First-principles data

[optB86b-vdW on r2SCAN geometries] TiSi (Pnma), point defect Sn(Si), rich limits set by the pure elements or spontaneous vacancies, ignoring other compounds (remark: not checked against measurements): solution energy of Sn under Ti-rich conditions, relative to bulk Sn = 0.36 eV, solution energy of Sn under Si-rich conditions, relative to bulk Sn = 1.91 eV
[RPBE on r2SCAN geometries] Zr (P63/mmc), point defect Fe(i) (remark: not checked against measurements): solution energy of Fe relative to bulk Fe = 0.99 eV
[optB86b-vdW on r2SCAN geometries] PtAl2 (Fm-3m), point defect Si(Al), rich limits set by the pure elements or spontaneous vacancies, ignoring other compounds (remark: not checked against measurements): solution energy of Si under Pt-rich conditions, relative to bulk Si = -0.83 eV, solution energy of Si under Al-rich conditions, relative to bulk Si = 0.49 eV
[PBEsol on r2SCAN geometries] WC (P-6m2), point defect Cr(W), rich limits set by the pure elements or spontaneous vacancies, ignoring other compounds (remark: not checked against measurements): solution energy of Cr under W-rich conditions, relative to bulk Cr = 0.74 eV, solution energy of Cr under C-rich conditions, relative to bulk Cr = 0.25 eV
[RPBE on r2SCAN geometries] Ta2N (P-31m), Mg on Ta's site, rich limits set by the pure elements or spontaneous vacancies, ignoring other compounds (remark: not checked against measurements): solution energy of Mg under Ta-rich conditions, relative to bulk Mg = 1.01 eV, solution energy of Mg under N-rich conditions, relative to bulk Mg = -0.17 eV
[r2SCAN] Ni_i in amorphous ZrO2, charge +3, Fermi level at mid-gap, mean over cells' lowest sites (remark: not checked against measurements; a learned potential made the glass): E_sol (ref. bulk Ni) = 1.34 eV, solution energy relative to a free nickel atom = -3.25 eV
[RPBE on r2SCAN geometries] AuAl2 (Fm-3m), point defect Ga(Au), rich limits set by the pure elements or spontaneous vacancies, ignoring other compounds (remark: not checked against measurements): solution energy of Ga under Au-rich conditions, relative to bulk Ga = 1.45 eV, solution energy of Ga under Al-rich conditions, relative to bulk Ga = 0.20 eV
[RPBE on r2SCAN geometries] Pd2Si (P-62m), point defect Ni(Si), the lowest of the inequivalent sites, rich limits set by the pure elements or spontaneous vacancies, ignoring other compounds (remark: not checked against measurements): solution energy of Ni under Pd-rich conditions, relative to bulk Ni = -0.10 eV, solution energy of Ni under Si-rich conditions, relative to bulk Ni = 1.88 eV